Simulation summary

At the r2SCAN+rVV10+SOC level, P_{Se} (site 6 of 6) in TaW₃Se₆Te₂ in P3m1 (1 out of 18) (remark: doubtful: it includes the strain energy of another functional's geometry) shows a substitution energy of 1.14 eV. At the DFT (r2SCAN) level, Au_{Pd} in TiPd₂In in Fm3̄m (1 out of 16) shows a lattice constant a of 6.415 Å, a mean distance from the doped site to its 8 nearest neighbours of 2.805 Å and a change in volume per atom of 0.623 %. According to DFT (r2SCAN), a (112̄0)-oriented MgBe₂P₂ surface in P3̄m1 (film thickness 12.7 Å) has an electron affinity of 3.71 eV. At the r2SCAN+D3(BJ)-ATM level, TiWO₅ in Pmm2 shows a theoretical widest gap near the Fermi level of 0.605 eV and a theoretical gap between filled and empty levels of 0.605 eV.